Simulation summary

gallium zinc oxide (amorphous, 5 Ga per 1 Zn), Ga atom (bonded to 5 O at 1.89 to 2.01 Å), defect-free, quenched sample 6; r²SCAN with semicore states (remark: such values missed their lab check; a learned potential made the glass); nuclear quadrupole coupling constant C_Q of ⁷¹Ga 14.6 MHz
indium gallium oxide (amorphous, 1 In per 5 Ga), Ga atom (bonded to 5 O; 3.51 Å from the defect) at an O vacancy with one H 4.1 Å away (charge +1; as H on metal; the missing O was bonded to 3 Ga; the metals nearest to the vacant site are Ga at 2.2 Å, Ga at 2.6 Å, Ga at 2.9 Å, Ga at 3.1 Å and Ga at 3.1 Å); HSE06 on r²SCAN geometries (remark: such values missed their lab check; a learned potential made the glass); nuclear quadrupole coupling constant C_Q of ⁷¹Ga -15.0 MHz
amorphous Ga2O3, Ga atom (bonded to 4 O at 1.83 to 1.87 Å), defect-free, quenched sample 5; LAK on r²SCAN geometries (remark: such values missed their lab check; a learned potential made the glass); nuclear quadrupole coupling constant C_Q of ⁷¹Ga -18.4 MHz